Crystal; Symmetry; System; Method; Remark; Result
Ca3YAl8; P3m1; -; PET-OMat-S (machine-learned potential); -; "isotropic shear modulus μ (Hill approximation) 45.90 GPa; polycrystalline Young's modulus (Hill) 109.8 GPa; elastic stiffness constant C11 125.9 GPa; elastic stiffness constant C12 29.04 GPa; elastic stiffness constant C13 28.56 GPa; elastic stiffness constant C33 117.5 GPa"
ZnAlAsS; R3m, #160; +3% biaxial strain in the (10-10) plane; hybrid DFT (HSE06); -; computed minimum vertical band gap 1.853 eV
chromous oxide; P4_2/mmc, #131; -; r2SCAN+SOC; not the ground state; "average DOS within approximately ±0.2 eV of the Fermi level 0.264 states/eV per atom; largest atomic spin magnetic moment 3.201 μ_B; magnitude of the largest atomic orbital magnetic moment 0.016 μ_B"
Lu3InO4F4; P1; -; DFT (r2SCAN); -; electron effective mass 0.51 m₀